First-principles data

Task: estimate the r2SCAN+rVV10 result for F-43m BN(100) on Fd-3m Ge(100).
Answer: interface separation energy 1.68 J m⁻², closest atomic contact across the interface 1.90 Å and interface dipole 1.97 eV